Calculated properties

According to LDA (VWN), Al8Co4Ni2PtRh [I4/mmm] (remark: doubtful: it includes the strain energy of another functional's geometry) has an energy of mixing from RhCo2NiAl4 and PtCo2NiAl4 in the P4/mmm structure of 0.910 meV/atom.